Calculated properties

According to LDA, monoclinic Sr6Te3S2Se in C2 (remark: doubtful: it includes the strain energy of another functional's geometry) has a mixing enthalpy with respect to C2/m Sr6S5Se and C2/m Sr6Te5Se of 36.30 meV/atom.